First-principles data

Formula; System; Functional; Remark; O 1s binding energy (referenced to the vacuum level of the adsorbate-free surface, calibrated to one measured line) [eV]; O 1s binding energy shift relative to the substrate peak [eV]; ΔBE_initial(O 1s) vs. substrate peak [eV]; Final-state component of the O 1s CLS (referenced to the substrate line) [eV]
bare m-HfO₂(001) surface; "surface O atom (bonded to 2 Hf, and to Hf of the adsorbate; 0.2 Å above the adsorbate-free surface's top heavy atom) beside intact adsorbed HfCl4, 0.95 nm⁻² coverage"; r²SCAN ΔSCF on r²SCAN+rVV10 geometries; "its lab check passed, but had no case like this; the surface is metastable, as it has a lower form; partly dissociated, with a bond stretched by over 18%; a bond of the surface opens"; 536.14; 0.09; -0.05; 0.14
amorphous SiO2 with 4.1 Si-CH3 per nm²; "surface O atom (bonded to Si, and to N of the adsorbate; 1.6 Å below the adsorbate-free surface's top heavy atom) beside adsorbed atomic N, coverage 0.69 per nm²"; r²SCAN ΔSCF on r²SCAN+rVV10 geometries; "its lab check passed, but had no case like this; one small patch, and a learned potential made the glass; at best metastable, as a reacted form is lower; a bond of the surface opens"; 537.98; 0.64; 1.10; -0.46